Simulation summary

Crystal, Symmetry, Case, Theory, Remark, CBM effective mass [m_e], measured
BaScCuSe3, Cmcm, -1.5% uniaxial strain along [100], PBEsol, -, 0.66, -
HfPtO4, #109, -, r2SCAN, -, 1.03, -
Hg3Zn5S7Se, #156, -, HSE06, -, 0.15, -
Ag2CdSiS3Te, #8, -, r2SCAN, -, 0.19, -
rutile SnO2, P42/mnm, -, WC, -, 0.18, electron mass = 0.3 m_e (density-of-states)
CdBH5, #15, (001) in-plane biaxial strain of -1%, LDA, -, 0.54, -
Li4SnSiS6, #8, -, HSE06, doubtful, 0.41, -
RuAgF6, #148, uniaxial [0001] strain of +1.2%, r2SCAN, doubtful, 1.97, -
BiSF, #186, -, TASK, -, 0.61, -
vacancy-ordered double perovskite Rb2PtCl6, -, (001) in-plane biaxial strain of +1%, MS-PBEl, doubtful: the result may have an error that comes from the set-up or the analysis, 0.80, -
BaSiSb2O8, #12, fixed BaSiP2O8 cell, PBEsol, -, 0.37, -
Pb5CdSeTe5, #156, fixed Pb5ZnSeTe5 cell, PBEsol, -, 0.16, -
PF3, #40, pressurized to 4 GPa, HSE06+D3, doubtful, 2.25, -
Rb2PdHg2Cl8, #12, -, WC, -, 1.97, -
LiTePSe, #160, -, r2SCAN, doubtful: the gap is so narrow that the bands may be inverted, 0.07, -
gamma-Si3N4, -, uniaxial [110] strain of -1.6%, PBEsol, doubtful: the differences between the cells may be largely numerical noise or rounding, 0.38, "Si3N4 (amorphous): electron mass = 0.5 m_e (film, approximate value)"
3C-SiC, #216, -, GLLB-SC, -, 0.30, "electron mass = 0.32 m_e (3C, conductivity)"
alpha-B, -, (11-20) in-plane biaxial strain of +0.8%, optB88-vdW, -, 0.70, "unstrained B (β-rhombohedral, R-3m): electron mass = 4.5 m_e"
MnC4N6, #136, -, LDA, not the ground state, 1.35, -
post-perovskite MgSiO3, -, -, AM05, -, 0.38, -
Mg5SnS4Te2, #156, -, MS0, -, 1.08, -
Bi2OS2, P4/nmm, -, HISS, -, 0.20, -
GeCl3F3Si, #12, pressurized to 4 GPa, r²SCAN+rVV10+SOC, -, 0.72, -
Sr2MgH6, #164, -, PBEsol, doubtful, 0.40, -
HfTiO4, P-421m, "+1% biaxial strain in the (001) plane, other dimensions held", r2SCAN, doubtful, 3.47, -
Hf2Zr2S7Se, #156, uniaxial [0001] strain of +1%, r2SCAN, -, 0.68, -
orthorhombic SnSe, #62, -, LDA, doubtful, 0.11, -
ZnAlAsSe, #160, -, PBEsol, -, 0.11, -
Sc2Sn2O7, #227, -, r2SCAN, -, 0.41, -
Cd4SSe2Te, #25, pressurized to 2 GPa, mBJ, -, 0.18, -
CsCl3, #166, -, TASK, -, 3.57, -
C8H8OS2, #2, -, rVV10, doubtful: the cell isn't fully relaxed, 4.03, -